Computed values

crystal, case, functional, remark, "adsorption energy, with more negative values meaning stronger binding [eV]"
Si2Cl6 adsorbed on Si-terminated tetragonal MoSi2(112) precovered with 2.4 (CH3)3CN per nm², 1.65 nm² cell, optB88-vdW//rev-vdW-DF2, the same calculation in rev-vdW-DF2 missed its lab check on clean surfaces, -0.73